Al2LiN6TaW2 (space group #63) was studied in r²SCAN, where its calculated least direct gap equals 1.48 eV. Within r²SCAN, the CaGe2Li4N6Sr2(20-1) surface (space group #8) is found to have a surface energy of 0.63 J/m². Within r²SCAN, a neutral vacancy on the N sublattice (V_N) in Hf13Mo3N16 (space group #160) is found to have a change of the net moment by a vacancy of 0.00 μB. the Ba2P(0001) surface (space group #166) was studied in r²SCAN, where its work function equals 2.74 eV. Within r²SCAN, B3O6Sc (space group #176) is found to have a density of 2.23 g/cm³, an energy above competing phases of 68 meV/atom and a cohesive energy of 6.81 eV/atom. Within r²SCAN, CaMn6Sn6 (space group #191) is found to have a bulk modulus of 60 GPa. Within r²SCAN, the (010) surface of BaCa3N2F2 (space group P2/c) is found to have a semilocal ionisation energy of 1.81 eV and a semilocal electron affinity of -0.39 eV. BaAg2SiSe4 (space group P3121) was studied in r²SCAN+rVV10, where its shear modulus equals 16 GPa and its Young's modulus equals 43 GPa.